Simulation summary

r2SCAN+U predicts that monoclinic La₂NiRhO₆ (C2/m) has a field gradient Vzz (La) of 14.0 ×10²¹ V/m², a field gradient's asymmetry (La) of 0.93, a quadrupole coupling size (La) of 69.5 MHz, a highest NQR line (La) of 13.5 MHz, a field gradient Vzz (Ni) of 0.23 ×10²¹ V/m² and a field gradient's asymmetry (Ni) of 0.42.
r2SCAN meta-GGA gives orthorhombic ScSi₂ (Cmcm) a field gradient Vzz (Sc) of -0.49 ×10²¹ V/m², a field gradient's asymmetry (Sc) of 0.07, a quadrupole coupling size (Sc) of 2.58 MHz and a highest NQR line (Sc) of 0.553 MHz.
r2SCAN+rVV10 predicts that tetragonal CdIn₂Po₄ (I4̄) has a field gradient Vzz (Cd) of -1.03 ×10²¹ V/m², a field gradient's asymmetry (Cd) of 0.00, a field gradient Vzz (Po) of -44.2 ×10²¹ V/m² and a field gradient's asymmetry (Po) of 0.56.
r2SCAN meta-GGA predicts that orthorhombic TiCu₂Zn₄ (Cmmm) has a field gradient Vzz (Ti) of -4.58 ×10²¹ V/m², a field gradient's asymmetry (Ti) of 0.70, a quadrupole coupling size (Ti) of 27.3 MHz, a highest NQR line (Ti) of 5.55 MHz, a field gradient Vzz (Cu) of 2.35 ×10²¹ V/m² and a field gradient's asymmetry (Cu) of 0.53.
r2SCAN meta-GGA predicts that tetragonal CrRuRh₂ (I4/mmm) has a field gradient Vzz (Cr) of -0.14 ×10²¹ V/m², a field gradient's asymmetry (Cr) of 0.00, a quadrupole coupling size (Cr) of 0.496 MHz, a highest NQR line (Cr) of 0.248 MHz, a field gradient Vzz (Ru) of -0.44 ×10²¹ V/m² and a field gradient's asymmetry (Ru) of 0.00.
r2SCAN meta-GGA gives orthorhombic HfZrSi₂ (Amm2) a field gradient Vzz (Hf) of -4.80 ×10²¹ V/m², a field gradient's asymmetry (Hf) of 0.16, a quadrupole coupling size (Hf) of 391 MHz, a highest NQR line (Hf) of 83.6 MHz, a field gradient Vzz (Zr) of -1.71 ×10²¹ V/m² and a field gradient's asymmetry (Zr) of 0.11.
r2SCAN+U gives triclinic Ca₃CoRhO₆ (P1̄) a field gradient Vzz (Co) of -3.10 ×10²¹ V/m², a field gradient's asymmetry (Co) of 0.16, a quadrupole coupling size (Co) of 31.5 MHz and a highest NQR line (Co) of 6.72 MHz.
r2SCAN meta-GGA gives RbPO3 (Cmcm) a field gradient Vzz (Rb) of -4.95 ×10²¹ V/m², a field gradient's asymmetry (Rb) of 0.56, a quadrupole coupling size (Rb) of 16.0 MHz, a highest NQR line (Rb) of 8.40 MHz, a field gradient Vzz (P) of -9.17 ×10²¹ V/m² and a field gradient's asymmetry (P) of 0.54.
r2SCAN+rVV10 predicts that cubic Fr₂YAgCl₆ (Fm3̄m) has a field gradient Vzz (Fr) of 0.00 ×10²¹ V/m², a field gradient Vzz (Ag) of 0.00 ×10²¹ V/m², a field gradient Vzz (Y) of 0.00 ×10²¹ V/m², a field gradient Vzz (Cl) of 5.88 ×10²¹ V/m², a field gradient's asymmetry (Cl) of 0.00 and a quadrupole coupling size (Cl) of 11.6 MHz.
r2SCAN meta-GGA predicts that tetragonal Sc₂Pd₉In (P4/mmm) has a field gradient Vzz (Sc) of 0.00 ×10²¹ V/m², a field gradient Vzz (In) of 0.25 ×10²¹ V/m², a field gradient's asymmetry (In) of 0.00, a quadrupole coupling size (In) of 4.66 MHz and a highest NQR line (In) of 0.777 MHz.
r2SCAN meta-GGA gives orthorhombic LaPd₂CuGa₂ (Cmmm) a field gradient Vzz (La) of 5.30 ×10²¹ V/m², a field gradient's asymmetry (La) of 0.02, a quadrupole coupling size (La) of 26.4 MHz, a highest NQR line (La) of 5.66 MHz, a field gradient Vzz (Pd) of 3.72 ×10²¹ V/m² and a field gradient's asymmetry (Pd) of 0.91.
r2SCAN+rVV10 gives rhombohedral Ba₂RhCu (R3m) a field gradient Vzz (Rh) of 6.37 ×10²¹ V/m², a field gradient's asymmetry (Rh) of 0.00, a field gradient Vzz (Cu) of 5.57 ×10²¹ V/m², a field gradient's asymmetry (Cu) of 0.00, a quadrupole coupling size (Cu) of 29.6 MHz and a highest NQR line (Cu) of 14.8 MHz.